First-principles data

| Compound | Functional | Remark | Electronic reaction energy ΔE_r [eV] | Gibbs free energy of reaction at 200 °C and 1 bar partial pressure of each gas [eV] | Gibbs free energy of reaction at 300 °C and 1 bar partial pressure of each gas [eV] | Gibbs free energy of reaction at 400 °C and 1 bar partial pressure of each gas [eV] |
|---|---|---|---|---|---|---|
| reaction RuOF4(g) + 1/2 CH3CH(CH3)OH(g) → Ru(s) + 3/2 CF2O(g) + 3/2 H2(g) + HF(g) | optB88-vdW//rev-vdW-DF2 | this method missed its lab check, putting depositions too far uphill | -1.40 | -3.26 | -3.58 | -3.90 |
| reaction MoCp(CO)2(NO)(g) + 4/3 O3(g) → Mo(s) + 7 CO(g) + 5/2 H2(g) + 1/2 N2(g) | r²SCAN+rVV10//rev-vdW-DF2 | this method missed its lab check, putting depositions too far uphill | -3.29 | -9.45 | -10.56 | -11.67 |